First-principles data

Compound & System & Functional & Remark & Result \\
\hline
CH$_3$F adsorbed on hydroxylated m-HfO$_2$($\bar{1}$11), 2.3 terminal + 2.3 bridging OH nm⁻² & coverage 0.76 per nm², intact & ωB97M-V//r²SCAN+rVV10 & not checked against measurements & adsorption energy, negative when adsorption is favourable -0.82 eV \\
α-cristobalite SiO$_2$(101) with 4.9 Si-CH$_3$ per nm² and adsorbed ClF$_3$ & coverage 0.61 per nm², intact & ωB97M-V//r²SCAN+rVV10 & not checked against measurements; at best metastable, as a reacted form is lower in r2SCAN+rVV10 & adsorption energy, negative when adsorption is favourable -0.36 eV \\
GeCl$_4$(ads) on surface-fluorinated α-phase Al$_2$O$_3$(0001) with 15.3 bridging F per 100 Å² & coverage 0.73 per nm², intact & r²SCAN+rVV10 & not checked against measurements & adsorption energy, negative when adsorption is favourable -0.34 eV \\
TiF$_4$/β-Si$_3$N$_4$(0001) with 6.0 NH$_2$ and 6.0 NH per nm² & coverage 0.67 per nm², intact & ωB97M-V//r²SCAN+rVV10 & not checked against measurements & adsorption energy, negative when adsorption is favourable -1.20 eV \\
TiCl$_4$ on (1×1)-H/Ru(0001), H at fcc sites & coverage 0.99 per nm², intact & RPA@PBEsol//r²SCAN+rVV10 & not checked against measurements & adsorption energy, negative when adsorption is favourable -0.40 eV \\
MoO$_2$Cl$_2$ on O-precovered Mo(321) (10.8 O/nm²) & 1.11 nm² cell & optB88-vdW//rev-vdW-DF2 & the same calculation in rev-vdW-DF2 missed its lab check on clean surfaces; the layer rearranges into a higher form than its reference, and a lower one may exist; an adsorbed state may be short-lived & surface binding energy of the adsorbate, E$_b$ (negative if bound) -2.61 eV \\
clean GaP(110) with adsorbed SiCl$_4$ & coverage 0.80 per nm², intact & rev-vdW-DF2//r²SCAN+rVV10 & the same calculation in r2SCAN+rVV10 missed its lab check; at best metastable, as a reacted form is lower in r2SCAN+rVV10 & adsorption energy, negative when adsorption is favourable -0.44 eV \\
substrate-free MoS$_2$ monolayer with sulfur vacancies on 1/16 of its top-face S sites and adsorbed TaCl$_5$ & coverage 0.72 per nm², intact & ωB97M-V//r²SCAN+rVV10 & not checked against measurements & adsorption energy, negative when adsorption is favourable -0.72 eV \\
atomic H adsorbed on Ge(111), with one H on each top Ge atom & coverage 0.80 per nm² & rev-vdW-DF2//r²SCAN+rVV10 & not checked against measurements; at best metastable, as a reacted form is lower in r2SCAN+rVV10; a bond of the surface opens & adsorption energy, negative when adsorption is favourable -0.98 eV; E$_{ads}$ (vs. ½ H$_2$) 1.45 eV \\
RuCpEt(CO)2 adsorbed on bare TiN(100) & coverage 0.86 per nm², intact & vdW-DF2 & the same calculation in r2SCAN+rVV10 missed its lab check & adsorption energy, negative when adsorption is favourable -1.01 eV \\
Si(100)-(2×1) with one H on each dimer atom and adsorbed MoCl$_5$ & coverage 0.85 per nm², intact & r²SCAN+rVV10 & not checked against measurements; the gap nearly closes, so it's sensitive to the cell and method & adsorption energy, negative when adsorption is favourable -0.74 eV \\
AlMe2Cl adsorbed on fluorinated anatase TiO2(101), with 5.2 terminal F and 5.2 bridging F per nm² & coverage 0.86 per nm², intact & RPA+rSE@PBEsol//r²SCAN+rVV10 & not checked against measurements; counts from the monomer, though the vapour can be largely dimers; a bond of the surface opens & adsorption energy, negative when adsorption is favourable -1.00 eV \\
CH2F2 adsorbed on Si0.5Ge0.5(100)-(2×1), with one H on each dimer atom & coverage 0.82 per nm², intact & rev-vdW-DF2//r²SCAN+rVV10 & not checked against measurements; one random arrangement of the alloy & adsorption energy, negative when adsorption is favourable -0.18 eV \\
SiCl$_2$I$_2$ adsorbed on Si-terminated PtSi(011) (axes b < a < c) & - & r²SCAN+rVV10//rev-vdW-DF2 & the same calculation in rev-vdW-DF2 missed its lab check; a pose with a barely broken bond is lower; some starts fell apart, so it may be short-lived & surface binding energy of the adsorbate, E$_b$ (negative if bound) -0.64 eV; formation energy ΔE$_f$ with respect to gaseous HCl, SiH$_4$, HI and H$_2$ -3.63 eV \\
LaCp3 adsorbed on bare Cu(111) & coverage 1.14 per nm², intact & r²SCAN+rVV10 & this method missed its lab check; at best metastable, as a reacted form is lower in r2SCAN+rVV10 & adsorption energy, negative when adsorption is favourable -1.28 eV \\
Al(C$_2$H$_5$)I$_2$ adsorbed at the Al-terminated γ-TiAl(110) surface & - & rev-vdW-DF2 & this method missed its lab check; some starts fell apart, so it may be short-lived & surface binding energy of the adsorbate, E$_b$ (negative if bound) -1.97 eV; formation energy relative to Al(s), CH$_4$(g), HI(g) and H$_2$(g) -2.50 eV \\
adsorbed SO$_2$ on clean Pnma NiSi(010), with b the shortest cell edge & coverage 0.89 per nm², intact & r²SCAN+rVV10 & not checked against measurements; the thin slab distorts; the surface is metastable, as it has a lower form & adsorption energy, negative when adsorption is favourable -3.43 eV \\
Hf(NMe2)4 adsorbed on bare monoclinic ZrO2(-111) & coverage 0.75 per nm², intact & ωB97M-V//r²SCAN+rVV10 & not checked against measurements & adsorption energy, negative when adsorption is favourable -4.11 eV \\
Al(acac)Cl$_2$ adspecies on the (110) surface of Al/Rh-terminated RhAl & acac: acetylacetonate & rev-vdW-DF2 & this method missed its lab check & surface binding energy of the adsorbate, E$_b$ (negative if bound) -1.65 eV; formation energy (reference states: Al(s), CH$_4$(g), H$_2$O(g), HCl(g), H$_2$(g)) -0.55 eV \\
H2O adsorbed on GaAs(100)-(2×2), ending in As dimers with one H each & coverage 0.78 per nm², intact & r²SCAN+rVV10 & not checked against measurements & adsorption energy, negative when adsorption is favourable -0.36 eV \\
MoCl4 adsorbed on Si-terminated hexagonal MoSi2(10-11) & - & r²SCAN+rVV10//rev-vdW-DF2 & the same calculation in rev-vdW-DF2 missed its lab check; the surface itself rearranges; some starts fell apart, so it may be short-lived & surface binding energy of the adsorbate, E$_b$ (negative if bound) -2.47 eV; formation energy referenced to solid Mo and gas-phase HCl and H$_2$ -3.30 eV \\